{"compound": "silicon in place of carbon close to where SiO₂ meets the polar surfaces of the 4H polytype of SiC", "system": "SiC side of interface 1 between Si-face 4H-SiC(0001) and SiO₂, depth 6.4 Å, site with bonds to 4 Si", "method": "DFT-HSE06", "remark": "one site in one model; this method missed its lab check", "transition level above valence band of 4H-SiC (+1/0) [eV]": 0.31, "transition level below conduction band of 4H-SiC (+1/0) [eV]": 2.83, "transition level above valence band of amorphous SiO2 (+1/0) [eV]": 2.39, "transition level below conduction band of amorphous SiO2 (+1/0) [eV]": 5.09}